First-principles data

## Al5N2P3 (R3m)
DFT-PBEsol results
remark: without LO-TO splitting
highest zone-center phonon frequency: 698 cm⁻¹

## ordered In0.25Al0.75Sb0.25As0.75 (P3m1)
PET-OMAD-S (machine-learned potential) results
remark: without LO-TO splitting
highest zone-center phonon frequency: 352 cm⁻¹

## ZrMoNiSi3 (Amm2), constrained to the ZrHfNiSi3 lattice
DFT-PBEsol results
remark: without LO-TO splitting
highest zone-center phonon frequency: 376 cm⁻¹

## Zr4GaZnC2 (P-6m2)
DFT-PBEsol results
remark: without LO-TO splitting
highest zone-center phonon frequency: 574 cm⁻¹

## CrB2 (P63/mmc)
DFT-HSE06 results
remark: without LO-TO splitting
highest zone-center phonon frequency: 1074 cm⁻¹

## ordered Ga0.25Al0.75N (P3m1), -1.2% [0001] uniaxial strain
DFT-PBEsol results
remark: without LO-TO splitting
highest zone-center phonon frequency: 814 cm⁻¹

## Mg2Sn2P3As (C2), +0.75% biaxial strain in the (001) plane
DFT-PBEsol results
remark: without LO-TO splitting
highest zone-center phonon frequency: 349 cm⁻¹

## LaFe2C2 (I4/mmm), (001)-plane biaxial strain: +1.5%
DFT-r2SCAN results
remark: without LO-TO splitting
highest zone-center phonon frequency: 593 cm⁻¹